Within r2SCAN+rVV10, a single Co adatom on Ta(110) under 1.5% of biaxial compression (remark: functionals disagree on its spin) is found to have a distance to the nearest Ta atom (at the easiest hop's saddle) of 2.42 Å, a height above the clean surface's outermost atom (at the easiest hop's saddle) of 1.87 Å, a Bader charge (at the easiest hop's saddle) of -0.44 e and a magnitude of its Hirshfeld spin moment (at the easiest hop's saddle) of 1.85 μB.